Within RPBE//r2SCAN+rVV10, the etch step (*N)2(*NH)SiH + HF(g) → (*N)2(*NH)SiF + H2(g) (HF replacing H) on β-Si3N4(0001) with NH2 and NH coverages of 6.0 and 6.0 nm⁻² (A_cell = 1.50 nm²) (remark: r2SCAN+rVV10 missed its lab check on barriers) is found to have an activation barrier (from the adsorbed state) of 1.58 eV, a transition-state energy (relative to the separated reactants) of 1.33 eV and a reverse barrier (from the adsorbed products) of 2.59 eV.
the reaction Ru(Me-amd)2* → Ru(Me-amd)* + Me-amd* on Al-terminated RuAl(100) (Me-amd: N,N'-dimethylacetamidinate) was studied in rev-vdW-DF2 (remark: this method missed its lab check; the saddle has no imaginary mode on a rigid slab; the saddle is mainly another motion than the bond's breaking), where its activation barrier from the adsorbed reactant equals 1.34 eV.
Within rev-vdW-DF2, the reaction IrCp(CO)2(g) + 25/4 O2(g) → Ir(s) + 5 CO2(g) + 2 CO(g) + 5/2 H2O(g) (remark: this method missed its lab check, putting depositions too far uphill) is found to have an electronic reaction energy of -25.23 eV, a reaction free energy with each gas at 1 bar (200 °C) of -26.49 eV, a reaction free energy with each gas at 1 bar (300 °C) of -26.77 eV and a reaction free energy with each gas at 1 bar (400 °C) of -27.06 eV.
Al(N(CH3)2)2F/Al3Ta(110) (Al-terminated) was studied in rev-vdW-DF2 (remark: this method missed its lab check), where its adsorption energy (negative if bound) equals -3.10 eV and its formation energy (against Al(s), CH4(g), NH3(g), HF(g) and H2(g)) equals -1.13 eV.
CaPdSn (Pnma) (geometry optimized at the r²SCAN level, axis convention b < a < c) was studied in LAK, where its ballistic conductance per area (across the (111) plane) equals 0.388 ×10¹⁵ S/m².
Within DFT-r2SCAN, Si at the coincidence interface of Cu(111) with bcc Ta(110) (one solute atom per 0.78 nm², matched at 14:10 surface cells, rotated by 10.2°, Ta strained by 3.1% and -2.7%) (remark: this method missed its lab check; an idealized interface, with no sites tried inside the Ta; the conductor would break within itself first) is found to have a Rice-Wang change in the work of separation per solute atom (negative if embrittling) (solute on the Cu fracture surface) of -0.02 eV and a change in the work of separation per area (solute on the Cu fracture surface) of 0.00 J/m².
Iron incorporated on the titanium sublattice (Fe_Ti) in rutile titanium dioxide (charge +2, spin 2, about Cs symmetry, nucleus: O with 1 Fe at 1.90 Å and 2 Ti at 1.95 to 2.00 Å, 1.9 Å from the atom with the most spin, mean of 2 alike) was studied in DD-PBE0 on HSE06 geometries, where its isotropic ¹⁷O hyperfine coupling a equals -1.96 MHz, its axial ¹⁷O hyperfine coupling b (A∥ = a + 2b) equals 3.07 MHz, its quadrupole coupling eQVzz/h of ¹⁷O equals -4.24 MHz and its net spin on the atom (in its Voronoi cell) equals 0.067 electrons.
An O atom (bonded to 1 In, 1 Ga and 2 Zn at 1.87 to 2.19 Å) in amorphous InGaZnO4 of low density (5.24 g/cm³) (defect-free, quenched sample 2) was studied in LAK on r2SCAN geometries (remark: such values missed their lab check; a learned potential made the glass), where its quadrupole coupling C_Q of ¹⁷O equals -2.22 MHz.
The etch step (*O)3SiH + HF(g) + HF(g) → (*O)3SiF + HF(g) + H2(g) (HF replacing H, with a second HF as the proton's relay) on α-cristobalite SiO2(101) with 4.9 Si-H per nm² (A_cell = 1.63 nm²) was studied in HSE06-D3(BJ)//r2SCAN+rVV10 with a CCSD(T) cluster correction (remark: r2SCAN+rVV10 missed its lab check on barriers), where its activation barrier (from the adsorbed state) equals 1.79 eV, its transition-state energy (relative to the separated reactants) equals 1.21 eV and its reverse barrier (from the adsorbed products) equals 2.94 eV.
Within RPBE//r2SCAN+rVV10, the etch step (*Si)2(*SiCl)Si• + SF4(g) → (*Si)2(*SiCl)SiF + SF3(g) (the dangling bond taking F from SF4) on Si(100)-(2×1), with one Cl on each dimer atom (1.18 nm² cell) (remark: not checked against measurements) is found to have an adsorption energy before reaction (negative if bound) of 0.57 eV, a reaction energy (from the separated reactants to the separated products) of -1.69 eV, a reaction energy (from the separated reactants to the adsorbed products, before desorption) of -1.59 eV and a desorption energy of the gaseous product of -0.09 eV.
GaMe3 adsorbed on a free sheet of graphene (coverage 0.77 × 10¹⁴ cm⁻², molecular state) was studied in r2SCAN+rVV10 (remark: not checked against measurements), where its adsorption energy (negative if bound) equals -0.50 eV.
Within rev-vdW-DF2, adsorbed CH3C on the (111) surface of nickel (slab cell with a surface area of 0.85 nm²) (remark: not checked against measurements) is found to have a mean formation energy per adsorbate (9.4 per nm², against CH4(g) and H2(g)) of 1.56 eV and a mean formation energy per adsorbate (10.6 per nm², against CH4(g) and H2(g)) of 1.86 eV.